DFT results

At the r²SCAN+rVV10 shifted to the HSE06 gap level, O4PtS (space group Cc, #9) shows a long-wavelength refractive index of 1.87, an ε∞ of 3.48, a 589 nm refractive index of 1.91, an optical anisotropy Δn in the long-wavelength limit of 0.173, a birefringence (λ = 589 nm) of 0.199 and a νd of 29.

At the r²SCAN level, Ca2PtCu4Ge3 (space group P-4m2) shows a L* of 82, an a* (CIELAB colour) of 2, a CIE 1976 b* coordinate of 12 and a chroma (C*ab) of 12.

At the r²SCAN level, Ba4CaO12Pa3 (space group Im-3m, #229) shows a μ_0M_s of 0.011 T and a Fermi-level spin polarization of 33 %.

According to r²SCAN, AgSi2Y2 (space group P4/mbm, #127) has a 400–700 nm absorption cross section per volume of a sphere in water in the small-particle limit of 13 μm²/μm³ and a 700–1350 nm absorption cross section per volume of a sphere in water in the small-particle limit of 8.2 μm²/μm³.

According to r²SCAN, B2Ir2Sc (space group I4/mmm, #139) has a R at λ = 450 nm of 46 %, a R at λ = 550 nm of 43 %, a R at λ = 633 nm of 44 % and a R at λ = 650 nm of 43 %.

According to r²SCAN, Al3Hf3NiZn2 (space group P-62m, #189) has an average Bader volume of Hf of 15.3 Å³, an average Bader volume of Ni of 24.2 Å³, an average Bader volume of Zn of 22.4 Å³ and an average Bader volume of Al of 10.5 Å³.

According to r²SCAN, AsCaIrO6 (space group P-31c, #163) has a compression modulus of 122 GPa.

At the r²SCAN+U shifted to the HSE06 gap level, MnO6Y2Zn (space group P2_1/c, #14) shows a long-wavelength refractive index of 2.21, an ε∞ of 4.88, a 589 nm refractive index of 2.29, an optical anisotropy Δn in the long-wavelength limit of 0.045, a birefringence (λ = 589 nm) of 0.052 and a νd of 19.

At the r²SCAN level, DyGa2Pd (space group Cmcm, #63) shows a shortest Ga–Ga distance of 2.57 Å, a distance between the nearest palladium and gallium atoms of 2.65 Å and a distance between the nearest dysprosium and palladium atoms of 2.92 Å.

At the r²SCAN+U+rVV10 level, Br6CaKMn (space group P-31c, #163) shows a number of electrons in occupied 3p states per K atom of 6.0, an occupied K 3p band center relative to the Fermi level of -12.25 eV, a number of electrons in occupied 3d states per Mn atom of 5.1, an occupied Mn 3d band center relative to the Fermi level of -3.86 eV, a number of electrons in occupied 4p states per Br atom of 5.6 and an occupied Br 4p band center relative to the Fermi level of -1.72 eV.

At the r²SCAN+rVV10 level, RbGdSe2 (space group R-3m) shows a mean Gd spin magnetic moment including the spin polarization it induces of 7 μ_B.

According to r²SCAN+rVV10, Pd4SnTe5 (space group C2/m) has a calculated Eg (with SOC) of 0.00 eV.